Compound  Space group  System  Theory  Remark  Result
trigonal LiNiO6I  P312  -  PBEsol  without LO-TO splitting  highest Γ-point phonon frequency 683 cm⁻¹
cubic potassium calcium lead iodide (K2CaPbI6)  Fm-3m  -  SCAN  doubtful  orientationally averaged effective hole mass (harmonic average) 1.084 m0
trigonal intermetallic Mn3Fe2Pt  P3m1  -  optB88-vdW  not the ground state; doubtful: it includes the strain energy of another functional's geometry  ΔE_f 0.31 eV per atom
Pd3Te8  R-3  +0.8% uniaxial strain along [0001]  r2SCAN  -  volume 25.6 A^3/atom
tetragonal intermetallic Ag12Ga3Sn  P4/mmm  -  PET-OMat-S (machine-learned potential)  -  volume 18.0 A^3/atom
C4H12Br4FeP  F-43m  at 1.5 GPa  HISS  -  orientationally averaged effective hole mass (harmonic average) 0.870 m0; largest local spin magnetic moment μ_spin 4.052 μ_B
TiIrCoPt  F-43m  -  r2SCAN  -  electronic density of states near the Fermi level (within about 0.2 eV) 0.881 states/eV per atom; average Fermi velocity 2.776 10⁵ m/s; spin polarization ratio near the Fermi energy -57.47 %; largest local spin magnetic moment μ_spin 1.879 μ_B
orthorhombic ordered In0.25Ga0.5Al0.25Sb  Ama2  -  SevenNet-l3i5+D3(BJ) (machine-learned potential)  -  polycrystalline shear modulus in the Voigt-Reuss-Hill approximation 15.68 GPa; E_Hill 41.79 GPa; highest phonon frequency at q = 0 for the cell used in the calculation 289.9 cm⁻¹; relative energy vs. I-4 ordering 8.718 meV atom⁻¹; Poisson's ratio (Hill) 0.333; empirically estimated Vickers hardness 2.368 GPa